rev-vdW-DF2 run on monoclinic NbSnS4 in C2/m finished: volume = 21.6 Å³ per atom
r²SCAN+SOC run on hexagonal Sc3Ru3BP2(10-10) surface in P-62m, slab thickness = 16.9 Å finished: work function = 3.63 eV
r²SCAN run on monoclinic LaCrOSe2(010) surface in C2/m, slab thickness = 3.9 Å finished: density of states within about 0.2 eV of the Fermi level = 0.191 states/eV per atom, spin polarisation near the Fermi level = 100 %
HSE06 run on FeCo2B in Pnma, (010) surface, 13.0 Å film finished: density of states within about 0.2 eV of the Fermi level = 0.243 states/eV per atom, spin polarisation near the Fermi level = -1.18 %, largest spin moment on one atom = 3.107 μB